First-principles data

A free-standing 0.59 nm diameter [100] nanowire of Ni (Fm-3m) (9 atoms per repeat) was studied in GGA-PBEsol, where its mean change in bond length on relaxing from the ideal cut equals -2.6 % and its largest distance between nuclei across the wire equals 4.6 Å. Within HSE06 on r2SCAN geometries, an O atom (bonded to 3 In; 3.79 Å from the defect) at an O vacancy holding one H (charge +1; as H on metal; the missing O was bonded to 4 In; nearest metals In at 2.2 Å, In at 2.3 Å, In at 2.3 Å, In at 2.6 Å and In at 3.9 Å) in In2O3 with an amorphous structure (remark: such values missed their lab check; a learned potential made the glass) is found to have a quadrupole coupling C_Q of ¹⁷O of 5.48 MHz. Within rev-vdW-DF2, the band of the Si-N stretch of NH2 bonded to Hf and Si (mixed with the motion of the slab's own bonds; 5 modes per cell) at the reacting site before the step N-HfCl3* + NH3 → N-HfCl2(NH2)* + HCl (earlier: HfCl4 binds at N-H and loses Cl as HCl) on β-Si3N4(0001) with 6.0 NH2 and 6.0 NH per nm² (1.5 nm² cell) (remark: not checked against measurements) is found to have an infrared intensity (per cell, field normal to the surface) of 130 km/mol. Within DD-PBE0 on HSE06 geometries, Hf on Si's site next to interstitial O in alpha-quartz SiO2 (P3221) (charge +2, spin 1, about C1 symmetry, nucleus: Si with 4 O at 1.56 to 1.90 Å, 2.73 Å from the atom with the most spin) is found to have a net spin on the atom (in its Voronoi cell) of 0.021 electrons. Within ωB97M-V/SMD//B3LYP-D4, Ga–As bond cleavage in GaCl2(H2O)-AsH2 (a cluster model of GaAs) by HBr in aqueous solution (3 further explicit waters, etchant at 1 mol/L, its parts already together, a path on which the metal first binds the new group) (remark: this method missed its lab check; the metal has fewer neighbors than in many solids, so may react far more easily than its film; the metal may hold too few waters; ωB97M-V's barriers on metals are below measured ones) is found to have a log10 of the Eyring rate per bond in s⁻¹ (25 °C, 1 mol/L of preassociated etchant) of 4.9. Lu substituting for Hf complexed with In substituting for Hf in m-HfO2 (net spin 1 μB at charge -1 and 0 μB at charge -2, in a metastable form at charge -2) was studied in HISS (remark: one charge is never the lowest (negative U); the pair isn't bound at some charges), where its mass-weighted displacement ΔQ between the charge states (-1/-2) equals 3.49 amu^½ Å and its largest displacement of an atom between the charge states (-1/-2) equals 0.18 Å. An N atom (in H3N2; bonded to H and N, and to 2 Ta of the surface) of the adsorbed product of the step N2H4 → NHNH2* + H* (N2H4 dissociates at a bond to H) on pristine Ta(110) (coverage 0.81 per nm²) was studied in r2SCAN+rVV10 (remark: the product may have lower forms), where its bond length N-H equals 1.02 Å, its bond length N-N equals 1.47 Å, its shortest bond length N-Ta (to the surface) equals 2.20 Å, its longest bond length N-Ta (to the surface) equals 2.22 Å and its height above the adsorbate-free surface's top heavy atom equals 1.7 Å. Within r²SCAN, a Ga atom (bonded to 3 O and 1 H; to 4 O without the defect; 1.71 Å from the defect) at an O vacancy holding two H (charge +2; as one H on metal and a hydroxyl; the missing O was bonded to 2 Ga and 1 Zn; nearest metals Ga at 1.7 Å, Ga at 1.9 Å, Zn at 2.3 Å, Zn at 2.7 Å and Ga at 3.4 Å) in Ga-Zn-O in the amorphous phase (Ga:Zn at. ratio 1:1) (remark: such values missed their lab check; a learned potential made the glass) is found to have a quadrupole coupling C_Q of ⁷¹Ga of 32.5 MHz and a field-gradient asymmetry η of 0.66.